Computed values

## monoclinic MoLaO4 (110) surface (C2/c), La termination above O, from the bulk band edges
r²SCAN+U results
E_vac − E_VBM: 3.10 eV

## rhombohedral ordered ZnSe0.75S0.25 (10-116) surface (R3m), Zn4Se3S termination above Zn4Se3S, from the bulk band edges
r²SCAN results
E_vac − E_VBM: 5.94 eV

## La3MnFeS7 (P63), (10-10) surface, ending in half a plane of Mn over S, from the bulk band edges
HSE06 results
E_vac − E_VBM: 5.35 eV

## Be2SnSiP4 (I-4), (101) surface, ending in P over Be and P, from the bulk band edges
r²SCAN results
E_vac − E_VBM: 5.53 eV